First-principles data

With PBEsol+D3(BJ), we obtain for a (100)-oriented CdZnO2 surface [#31] (8.5 Å thick) a γ_surf of 1.39 J m-2.

Calculations on a (111) film of Mg2Si (thickness ~15 Å, Pb replacing the outermost Mg atoms) with GGA-PBEsol yield an electron work function of 3.43 eV.

Calculations on the V_Os^{×} defect in rutile-type OsO2 (supercell of 24 atoms) with GGA-PBEsol yield an electronic density of states near the Fermi level (within about 0.4 eV) of 0.616 states/eV per atom.

Calculations on Hf3Si3N8 [#146] with r²SCAN yield a direction-averaged optical dielectric constant of 6.072, a mean long-wavelength refractive index of 2.464 and a birefringence Δn (n_e − n_o) of -0.065.

With GGA-PBE, we obtain for a (110)-oriented Zn3SO2 surface [#36] (5.2 Å thick) an electron affinity χ of 4.28 eV.

Calculations on the Hf_Sc defect in MgCu2-type ScAl2 (on 1 of 8 sublattice sites) with PET-OMat-S (machine-learned potential) yield a substitution energy of 0.23 eV.

With PBE+D3(BJ), we obtain for a neutral S vacancy (site 7 of 7) in NbW3S7Se [Pm] (24-atom cell) an average displacement of first-nearest-neighbor atoms away from the defect site of -0.050 angstrom and a max. displacement of host atoms of 0.087 angstrom.

With GFN1-xTB (tight binding), we obtain for SnSi5Ge6 [#8] a mean atomic volume of 23.8 Å³/atom.

With GGA-PBE, we obtain for Ge7Si [#146] an electronic density of states near the Fermi level (within about 0.4 eV) of 0.186 states/eV per atom.

With DFT-LDA, we obtain for Ga4Sb3As [#215] an electronic density of states near the Fermi level (within about 0.4 eV) of 0.052 states/eV per atom.

With PBE+D4, we obtain for AlGaCl6 [#5] (remark: doubtful) an electron effective mass m* of 0.96 m_0.

Calculations on Cd2SeTe [#115] with HSE06@PBE yield a calculated largest energy gap near the Fermi level of 1.206 eV and a calculated ε(lowest unoccupied) − ε(highest occupied) of 1.206 eV.

With GGA-PBE, we obtain for AlGa3O6 [#146] a theoretical density of 5.656 g/cc, a ⟨d_NN⟩ of 1.927 angstrom, an a-axis length of 5.001 angstrom, a cell parameter along the c axis of 13.51 angstrom and an average nearest-neighbor distance around Ga (CN = 6) of 2.030 angstrom.

Calculations on a (10-10)-oriented TiCrSb2 surface [#164] (10.5 Å thick) with GGA-PBEsol yield a ⟨d_NN⟩ of 2.702 angstrom, a film thickness t from the outermost nuclear positions of 9.359 angstrom and a minimum nearest-neighbour distance of 2.679 angstrom.

With GGA-PBE, we obtain for the (101) surface of CuAl2-type Ta2Ni [I4/mcm] (5.8 Å film) a ⟨d_NN⟩ of 2.541 angstrom, a film thickness t from the outermost nuclear positions of 4.145 angstrom and a minimum nearest-neighbour distance of 2.473 angstrom.

With HSE06@PBE, we obtain for a sheet of WSeTe [#164] (1L) (remark: doubtful) an E_vac − E_VBM of 5.44 eV.

With GGA-PBE, we obtain for CsKH2F4 [I422] a direction-averaged optical dielectric constant of 2.104, a mean long-wavelength refractive index of 1.450 and a birefringence Δn (n_e − n_o) of -0.012.

With GGA-PBE, we obtain for Pb6S5Se [#10] an a-axis length of 7.396 angstrom, a unit cell dimension b of 4.270 angstrom, a cell parameter along the c axis of 10.46 angstrom, a theoretical density of 7.451 g/cc, a ⟨d_NN⟩ of 3.006 angstrom and a ∠(a, c) of the conventional cell of 90.00 °.

With r²SCAN, we obtain for the Sn_Cu^{×} defect (site 3 of 3) in Cu5AuSn2 [#38] (supercell of 32 atoms) an electronic density of states near the Fermi level (within about 0.4 eV) of 0.253 states/eV per atom.

Calculations on a sheet of PbGeSi6C6Sn2 [#6] (1L) with rVV10 yield an electronic density of states near the Fermi level (within about 0.2 eV) of 0.163 states/eV per atom.

With PBE+U, we obtain for Zn2TeSe [#8] an electron effective mass m* of 0.11 m_0.

With GGA-PBE, we obtain for the C_i^{×} defect in R8 Ge [#148] (supercell of 32 atoms) a max. displacement of host atoms of 0.858 angstrom.

Calculations on a (010)-oriented Ca2PbO4 surface [#55] (14.9 Å thick) with HSE06@PBE yield an electron affinity χ of 3.49 eV.

Calculations on Ga2S2Se [Imm2] with GGA-PBE yield an a-axis length of 3.751 angstrom, a unit cell dimension b of 11.63 angstrom, a cell parameter along the c axis of 5.498 angstrom, a theoretical density of 3.912 g/cc, a ⟨d_NN⟩ of 2.365 angstrom and a minimum nearest-neighbour distance of 2.363 angstrom.